Simulation summary

α-cristobalite SiO$_{2}$(101) with a single-silanol density of 4.9 nm⁻², reaction O-H* + SiH3Cl → O-SiH3* + HCl (first ligand exchange), in-plane supercell area of 1.63 nm² | transition-state theory on HSE06-D3(BJ)//r²SCAN+rVV10 (remark: r2SCAN+rVV10 missed its lab check on barriers) | log10 of the number of barrier crossings per second per free site from the gas at 1 Torr and 100 °C: -4.9 | log10 of the number of barrier crossings per second per free site from the gas at 1 Torr and 200 °C: -3.6 | log10 of the number of barrier crossings per second per free site from the gas at 1 Torr and 300 °C: -2.8 | log10 of the number of barrier crossings per second per free site from the gas at 1 Torr and 400 °C: -2.1 | log10 k for the surface reaction of the adsorbed reactant (k in s⁻¹, 100 °C): 0.5 | log10 k for the surface reaction of the adsorbed reactant (k in s⁻¹, 200 °C): 2.8
otherwise Cl-covered Ge(001)-2×1, reaction SnCl4(g) → SnCl3* + Cl* (dissociative adsorption) at the two atoms of one dimer (bare Ge and bare Ge), 2.56 nm² cell | transition-state theory on r²SCAN+rVV10 (remark: this method missed its lab check on barriers) | log10 of the number of barrier crossings per second per free site from the gas at 1 Torr, 500 °C: 4.2 | log10 k (s⁻¹) for barrier crossing from the adsorbed state, 300 °C: 11.0 | log10 k (s⁻¹) for barrier crossing from the adsorbed state, 400 °C: 11.1 | log10 k (s⁻¹) for barrier crossing from the adsorbed state, 500 °C: 11.3